Calculated properties

PBE run on rhombohedral Ca2NF in R-3m, (11-20) slab, 3.5 Å thick layer finished: average nearest-neighbor distance = 2.206 angstrom, vertical distance between the film's topmost and bottommost nuclei = 1.491 angstrom, shortest interatomic distance d_min = 2.193 angstrom